Calculated properties

At the PET-MAD-S 1.6+D3(BJ) (machine-learned potential) level, ordered In$_{0.6}$Al$_{0.4}$Sb$_{0.4}$As$_{0.6}$ (space group Imm2) shows a lowest optical phonon at the zone centre (negative if imaginary) of 34.56 cm⁻¹.